Formula  Space group  Theory  Remark  Formation energy [eV atom⁻¹]  experiment
Zn3MgO4  Pmmm, no. 47  GGA-PBEsol  -  -1.74  -
Zr8Co2CuNi  P422  r²SCAN  -  -0.19  -
Y2SeO5  Aem2, no. 39  r2SCAN+D3(BJ)  -  -2.82  -
Cd3NCl2I  Pm, no. 6  vdW-DF3-opt2  -  -0.55  -
Zr4AgAl3  Pmmm  r²SCAN  -  -0.36  -
Cd5S2Se2Te  I-4m2  HSE06  -  -0.72  -
AlNi2Hf2Sb  I-42d, no. 122  SCAN  doubtful: it includes the strain energy of another functional's geometry  -0.76  -
Ir2Cu3Al3  P-62m  HSE06  doubtful: it includes the strain energy of another functional's geometry  -0.54  -
Ag2PtCo3Sc2  Fmmm, no. 69  PET-OMat-S (machine-learned potential)  -  -0.19  -
In2Te  P-3m1  RPA@r2SCAN  -  -0.23  In2Te (phase not stated): formation enthalpy = -19.1 kcal/mol (298 K)
V6SnSb  Pm-3  optB86b-vdW  doubtful: it includes the strain energy of another functional's geometry  -0.15  -
Ni2LuMgP2  P-3m1, no. 164  LDA  -  -0.96  -
Cr2ZnB  P63/mmc  HSE06  -  0.64  -
Pt3Ag2Cu  P-3m1  OFR2  -  -0.10  -
W3V  P4/mmm  HSE06  doubtful: it includes the strain energy of another functional's geometry  -0.09  -
Ga2CuLiO4  P-6m2, no. 187  GGA-PBEsol  -  -1.61  -
InHf5  P-62m, no. 189  HSE06  -  -0.07  -
Hg5CdSe2Te4  C2, no. 5  optB88-vdW  doubtful: it includes the strain energy of another functional's geometry  -0.14  -
YCuNiB2C  I-4m2  HSE06  doubtful: it includes the strain energy of another functional's geometry  -0.37  -
Sc2CdSe4  Fd-3m  GGA-PBEsol  -  -1.39  -
InLu3C2F4  Cm, no. 8  r²SCAN  -  -2.34  -
RhPdCu6  P4/mmm  MS2  doubtful: it includes the strain energy of another functional's geometry  -0.01  -
CsLaTe2  P63/mmc  PET-MAD-S 1.6 (machine-learned potential)  -  -1.81  -
YNa2SbTe4  P2/m, no. 10  LDA  doubtful: it includes the strain energy of another functional's geometry  -0.86  -
PbSr4S5  I4/mmm, no. 139  r²SCAN  -  -2.13  -
GaIn2N3  Cmc21, no. 36  r²SCAN  -  -0.25  -
ZnCa3O4  I4/mmm, no. 139  LDA  doubtful: it includes the strain energy of another functional's geometry  -2.86  -
AuSrO2  P4/mmm, no. 123  GGA-PBEsol  -  -1.51  -
AlCu4Ti  Cmmm, no. 65  MS2  doubtful: it includes the strain energy of another functional's geometry  -0.22  -
TiGeO4  Pmc21, no. 26  MACE-MPA-0+D3(BJ) (machine-learned potential)  -  -2.45  -
AlCoSi  P21/m, no. 11  r²SCAN  -  -0.38  -
Mg6ZrO8  Fm-3m  RPA@r2SCAN  -  -3.05  -